When orthorhombic O2 V1 (Pbcn, #60) is calculated with r2SCAN, the spectral reflectance at 589 nm is 10.83 %, the optical constant n at 589 nm is 1.787, the k at 589 nm is 0.499, the optical constant n at 193 nm is 1.911 and the k at 193 nm is 1.254. Experiment gives O2 V1 (P21/c) a refractive index of 2.51 (at 630 nm). We ran MGGAC on rhombohedral ordered Al<sub>0.5</sub>Ga<sub>0.5</sub> (R-3m, #166) and found that its near-Fermi-level density of states (DOS, window half-width ≈ 0.2 eV) is 0.380 states/eV per atom and its average v<sub>F</sub> is 14.22 10⁵ m/s.